DFT results

[r2SCAN meta-GGA] Mg2SbO2(AsO4) (No. 63): electron mass (along c) = 0.45 m_e, electron mass (along a) = 1.1 m_e, electron mass (along b) = 19 m_e
[r2SCAN+U] Co2O(AsO4) (No. 58): electron mass (along c) = 0.61 m_e, electron mass (along a) = 16 m_e, electron mass (along b) = 18 m_e